At the r²SCAN+rVV10, Reuss's bound at 300 K level, Dy3 Se2 Sn1 [Immm] shows a r2SCAN Reuss-averaged bulk modulus at room temperature of 72.2 GPa.